{"compound": "dried a-SiO2 slab with a free OH coverage of 1.4 nm⁻² and strained Si exposed at the surface", "system": "surface Si atom (bonded to 4 O, and to N of the adsorbate; 1.5 Å below the adsorbate-free surface's top heavy atom) beside intact adsorbed SiMe3(NMe2), coverage 0.69 per nm²", "method": "r²SCAN ΔSCF on r²SCAN+rVV10 geometries", "remark": "its lab check passed, but had no case like this; one small patch, and a learned potential made the glass; the surface is metastable, as it has a lower form", "BE(Si 2p3/2) relative to E_vac of the surface prior to adsorption (single-line experimental calibration) [eV]": 108.98, "Si 2p3/2 chemical shift referenced to the substrate's own Si 2p3/2 line [eV]": 0.17, "initial-state contribution to the substrate-referenced silicon 2p3/2 binding-energy shift [eV]": 0.60, "final-state term of ΔEB(Si 2p3/2) relative to the substrate peak [eV]": -0.43}